crystal  space group  system  method  result  experimental value
Li2Ti2NbN5  C2/c, monoclinic  NSP calculation  r2SCAN  density 3.98 g/cm³; cohesive energy 5.69 eV/atom  -
CoBeSi  P4/nmm  -  r2SCAN  volume 10 Å³ per atom  -
Zn2HfGeO6  R3  -  r2SCAN+rVV10  net moment 0.0 μB per atom  -
Ta3GaC2  P63/mmc  -  r2SCAN  net moment 0.0 μB per atom  -
MnFe6In4GaO18  Pnnm, orthorhombic  -  r2SCAN+U+rVV10  energy of formation -1.8 eV per atom  -
BiSnCl5  P2_1/c, monoclinic  -  r2SCAN+rVV10  energy of formation -1.2 eV per atom  -
CsCe2Cl6  C2, monoclinic  -  r2SCAN+U  energy of formation -2.6 eV per atom  -
RhRu2O6  Pbcn, orthorhombic  -  r2SCAN  energy of formation -1.1 eV per atom  -
Zn3PtO5  Pbam, orthorhombic  -  r2SCAN  net moment 0.0 μB per atom  -
Sr2In3N2  Immm  -  r2SCAN  density 6.10 g/cm³; energy above competing phases 87 meV/atom; cohesive energy 3.39 eV/atom; states at Fermi level 0.09 per eV per atom  -
Mo2SbO6  P42/mnm  -  r2SCAN+U  shear modulus 86 GPa; Young's modulus 228 GPa  -
MnSc2HfSe6  C2/m, monoclinic  -  r2SCAN+rVV10  volume 24 Å³ per atom  -
YMnSi  P4/nmm, tetragonal  -  r2SCAN  net moment 0.0 μB per atom  -
NbRh3  Pm-3m  species: B Ge Re Ru Si Sn  r2SCAN  energy given off on taking up solid Ru 0 eV per Ru atom; mass that the first step takes up as Ru 0.0 %; energy given off on taking up solid Si 1.43 eV per Si atom; mass that the first step takes up as Si 11.7 %; energy given off on taking up solid Sn 0.45 eV per Sn atom; mass that the first step takes up as Sn 88.7 %  -
InO (indium monoxide)  I4/mmm, tetragonal  -  r2SCAN  bulk modulus 96 GPa  -
SrW5Si3  Pmm2, orthorhombic  -  r2SCAN  computed band gap 0.0 eV  -
ScVO3  R-3  -  r2SCAN  density 4.40 g/cm³; energy above competing phases 57 meV/atom; cohesive energy 6.64 eV/atom  -
Co2Pd16Ge9  Amm2, orthorhombic  -  r2SCAN  density 10.21 g/cm³; energy above competing phases 43 meV/atom; cohesive energy 4.50 eV/atom; states at Fermi level 0.18 per eV per atom  -
TaSe  R-3m, rhombohedral  -  r2SCAN+rVV10  volume 21 Å³ per atom  -
ferroelectric lithium tantalate  -  -  r2SCAN  bulk modulus 134 GPa  bulk modulus = 124.6 GPa (single crystal, 298 K, constant E, Reuss value from measured single-crystal elastic constants)
SrLaGaTcO6  P-43m  -  HSE06  net moment 0.1 μB per atom  -
Ta5N3  P31m, trigonal  -  r2SCAN  energy of formation -1.0 eV per atom  -
RhNbO4  P2_12_12, orthorhombic  -  HSE06  computed least direct gap 2.69 eV; computed band gap with spin-orbit coupling 2.57 eV  -
SrMg2Sb2  P-3m1, trigonal  -  r2SCAN  density 4.15 g/cm³; energy above competing phases -119 meV/atom; cohesive energy 3.00 eV/atom  density = 4.2 g/cm³ (Al2CaSi2 type, X-ray density)
Ti4Mn4Al  I4mm  -  r2SCAN  bulk modulus 105 GPa  -
CsGa3Te8Cl12  P1  -  r2SCAN+rVV10  energy of formation -1.0 eV per atom  -
CaPt3P2F2  P-1, triclinic  NSP calculation  r2SCAN  density 9.33 g/cm³; cohesive energy 5.27 eV/atom; states at Fermi level 0.238 per eV per atom  -
TiGeSb2S6  P6322  -  HSE06  computed least direct gap 0.69 eV; computed band gap with spin-orbit coupling 0.55 eV  -
BiGa3O6  Cmc21  -  r2SCAN+rVV10  energy of formation -1.9 eV per atom  -
Mg2CoPd  Fm-3m, cubic  -  r2SCAN  bulk modulus 84 GPa  -
La2Th4O11  Cm, monoclinic  -  HSE06  computed band gap 4.9 eV  -
YAuF6  Pna2_1, orthorhombic  -  r2SCAN+rVV10  density 5.59 g/cm³; energy above competing phases 14 meV/atom; cohesive energy 4.53 eV/atom  -